First-principles data

Calculations on In3Ga4P4As3 (R3m) with r2SCAN yield a conduction-band effective mass of 0.07 m_e.

With HSE06, we obtain for lithium calcium lutetium fluoride (LiCaLuF₆) (P3) a calculated band-gap energy of 10.26 eV.

Calculations on the Ta-V compound TaV₆ (I4/mmm) with PET-MAD-S 1.6 (machine-learned potential) yield a Voigt–Reuss–Hill shear modulus of 27.60 GPa, an aggregate Young's modulus Y (VRH) of 77.60 GPa, a stiffness matrix element C11 of 205.3 GPa, a stiffness matrix element C12 of 107.8 GPa, a stiffness matrix element C13 of 100.6 GPa and a stiffness matrix element C33 of 206.2 GPa.

Calculations on TaS2 (R-3m) (-1% uniaxial strain along [0001]) with r2SCAN+D3(BJ) yield an electronic DOS in a window of about ±0.2 eV centered on the Fermi energy of 0.510 states/eV per atom, an energy difference ΔE with respect to the unstrained lattice of 0.392 meV/atom and an axial stress under uniaxial loading (tensile positive) of -0.558 GPa.